At the r2SCAN+rVV10 level, cubic NaTl2AlF6(110) surface (Fm-3m, no. 225) (8.8 Å film) shows a surface energy of 0.52 J/m^2.

At the r2SCAN+SOC level, monoclinic La3NPSb(010) surface (P21/m, no. 11) (12.9 Å film) (remark: doubtful: it includes the strain energy of another functional's geometry) shows a surface energy of 1.00 J/m^2.

According to HSE06, tetragonal Nb2Rh2InSb(110) surface (I-42d, no. 122) (4.3 Å film) (remark: doubtful: it includes the strain energy of another functional's geometry) has a surface energy of 1.88 J/m^2.

According to r2SCAN, fluorite protactinium(IV) oxide(110) surface (7.6 Å film) has a surface energy of 1.48 J/m^2.